reaction H2* → 2 H* on Al/Sc-terminated Al3Sc(111) precovered with 16.4 Al per nm², slab area 1.16 × 10⁻¹⁴ cm² per cell
functional: rev-vdW-DF2
H-H distance in the transition state (breaking bond): 1.13 Å
magnitude of the transition state's imaginary frequency (rigid slab): 1199 cm-1
zero-point correction to the forward barrier: -0.05 eV

dissociation step H2(a) → 2 H(a) over Ir(111) with an adlayer of 7.8 NH per nm², slab area 1.03 × 10⁻¹⁴ cm² per cell
functional: rev-vdW-DF2
remark: the layer has a lower arrangement that the search missed; the barrier may be too high, as the path starts above the reactants' lowest state; counts from the reactant's rearranged layer; the top may be too high, as its layer is in a higher form than the reactant's; the saddle is mainly another motion than the bond's breaking
H-H distance in the transition state (breaking bond): 0.78 Å
magnitude of the transition state's imaginary frequency (rigid slab): 363 cm-1
net Bader charge on the adsorbate in the transition state: -0.01 e
zero-point correction to the forward barrier: -0.03 eV

reaction H2* → 2 H* on Al-terminated D023-ZrAl3(110)
functional: rev-vdW-DF2
remark: DFT didn't follow the whole path
H-H distance in the transition state (breaking bond): 1.08 Å
magnitude of the transition state's imaginary frequency (rigid slab): 930 cm-1
net Bader charge on the adsorbate in the transition state: -0.70 e
zero-point correction to the forward barrier: -0.03 eV

reaction H2* → 2 H* on Si-terminated tetragonal WSi2(112) precovered with 12.1 Si per nm², slab area 1.24 × 10⁻¹⁴ cm² per cell
functional: rev-vdW-DF2
remark: the surface itself rearranges
H-H distance in the transition state (breaking bond): 1.18 Å
magnitude of the transition state's imaginary frequency (rigid slab): 945 cm-1
net Bader charge on the adsorbate in the transition state: -0.67 e
zero-point correction to the forward barrier: -0.04 eV